Simulation summary

formula & system & theory & remark & result \\
\hline
Pca2_1 Hf$_{0.5}$Zr$_{0.5}$O$_{2}$ (110) slab in vacuum (7 cation layers) & [001] polar axis, Hf and Zr on alternating atomic planes, pristine surfaces & r2SCAN+rVV10 & not checked against measurements & surface energy per unit area (mean of both faces) 2.06 J m-2; excess energy over the monoclinic bulk crystal (space group P21/c) 715.2 meV per cation; relative energy of the parent bulk polymorph, referenced to bulk monoclinic P21/c 39.3 meV per cation; size of the vacuum-level shift from one face to the other 0.15 eV \\
a free-standing (001) film of 6 cation layers cut from tetragonal (P42/nmc) HfO2 & indexed on a 3.6 × 3.6 × 5.2 Å cell, with 1 × (O replaced by NH) on each face per 25 Å² cell & r2SCAN+rVV10 & not checked against measurements; it may have no barrier to the lower form; only metastable & surface energy per unit area (mean of both faces, relative to the crystal and free NH3 and H2O at 0 K) 2.39 J m-2; energy above the monoclinic bulk (space group P21/c), with NH$_{3}$ and H$_{2}$O referenced to the free molecules at 0 K 760.7 meV per cation; reaction energy relative to the bare film per O replaced by NH, with NH$_{3}$ consumed and H$_{2}$O released (negative if favorable) 0.982 eV; energy relative to the most stable structure found for this film 23 meV per cation \\
a free-standing (100) film of 6 cation layers cut from rutile (P42/mnm) TiO2 & in-plane lattice relaxed, with areas as cut, bare & HSE06 on r2SCAN+rVV10 geometries & not checked against measurements & surface energy per unit area (mean of both faces) 0.73 J m-2; size of the vacuum-level shift from one face to the other 0.01 eV \\
Pca2_1 ZrO$_{2}$ (111) slab in vacuum (3 cation layers) & polar along c, F⁻ addition (positive face) paired with O-to-F exchange (negative face), 1 of each per cell, in-plane area 46 Å² & r2SCAN on r2SCAN+rVV10 geometries & not checked against measurements & surface energy per unit area (mean of both faces, relative to the crystal and free HF and H2O at 0 K) 0.78 J m-2; energy above the monoclinic bulk (space group P21/c), with HF and H$_{2}$O referenced to the free molecules at 0 K 423.4 meV per cation; relative energy of the parent bulk polymorph, referenced to bulk monoclinic P21/c 50.0 meV per cation; total-energy change from the pristine slab per charge pair introduced at the surfaces, with HF as reactant and H$_{2}$O as product (negative = exothermic) -2.901 eV; vacuum level on the side the polarization points toward minus that on the opposite side 0.32 eV \\